First-principles data

optB88-vdW//rev-vdW-DF2 run on loss of one H atom from adsorbed CH3OH to the Mo(110) surface, leaving CH2OH* and H*, at an oxygen precoverage of 8.0 atoms per nm², slab cell with a surface area of 1.12 nm² (remark: the same calculation in rev-vdW-DF2 missed its lab check on clean surfaces' barriers; any barrier to entering the layer is left out) finished: energy of the transition state relative to the gas-phase reactant = 0.27 eV
r²SCAN+rVV10//rev-vdW-DF2 run on dissociation of adsorbed (CH3)3CNH2 into CH3C(CH2)(CH3)NH2* and H* on Ru(0001) bearing 1.3 2,4-dimethylpentadienyl per nm², 1.59 nm² cell, dmpd: 2,4-dimethylpentadienyl (remark: the same calculation in rev-vdW-DF2 missed its lab check on clean surfaces' barriers; any barrier to entering the layer is left out) finished: energy of the transition state relative to the gas-phase reactant = -0.77 eV
RPBE//rev-vdW-DF2 run on the reaction Ir(acac)(CO)2* → Ir(acac)(CO)* + CO* on Ir(111) precovered with 11.2 Al per nm², 1.61 nm² cell, acac: acetylacetonate (remark: the surface itself rearranges; the search may have missed a lower arrangement of the layer; a lower path, on which other bonds change too, may exist; DFT didn't follow the whole path) finished: energy of the transition state relative to the gas-phase reactant = -1.32 eV
r²SCAN+rVV10//rev-vdW-DF2 run on reaction N2H4* → 2 NH2* on Rh(211) precovered with 1.7 (EtCp) per nm², slab cell with a surface area of 1.78 nm² (remark: the same calculation in rev-vdW-DF2 missed its lab check on clean surfaces' barriers; any barrier to entering the layer is left out; the slab's lower magnetic state isn't used) finished: energy of the transition state relative to the gas-phase reactant = -1.25 eV